SmSc(BO3)2 (R-3), (10-14) facet | r²SCAN (remark: 4f levels left out) | ionization potential 6.32 eV
monoclinic cadmium zinc oxide CdZn$_2$O$_3$ (No. 9), (010) slab | r²SCAN | ionization potential 5.68 eV